Simulation summary

Mo₃S₄Se₆W₂ (space group Cm), nanosheet, 2 ML
functional: HSE12s
remark: doubtful
CBM depth below vacuum: 3.97 eV

AlLa₂Pd₃Zn₄ (space group P4̄m2), neutral He at an interstitial site, vs. pure elements, 30 atoms/cell
functional: BEEF-vdW
remark: doubtful: it includes the strain energy of another functional's geometry
defect formation energy: 2.00 eV

CeClTe, (001)-cut slab, approx. thickness 8 Å, Se instead of the outermost Te
functional: DFT-LDA
magnetic moment: 0.33 μB per atom

AlNZr₃ (space group Cmcm)
functional: vdW-DF3-opt1
density of states N(E) averaged over approximately EF ± 0.4 eV: 0.630 states/eV per atom

Zr2Co2Cu (space group P4/mbm), (100) surface, 13.2 Å film
functional: optB88-vdW
vacuum work function: 3.31 eV

ordered Ta₀.₅Nb₀.₅Co (space group P2₁/m), (010) surface plane, slab thickness = 3.9 Å
functional: GGA-PBEsol
density of states N(E) averaged over approximately EF ± 0.2 eV: 1.111 states/eV per atom

Hf₃S₂Se₃Te (space group Cm)
functional: r2SCAN+D3(BJ)
cell length a: 14.09 Å
lattice constant b: 3.749 Å
cell parameter along the c axis: 9.141 Å

CoNiCu3 (space group R3m), (11-20) surface, 6.2 Å film
functional: SOGGA
calculated bandgap energy: 0.00 eV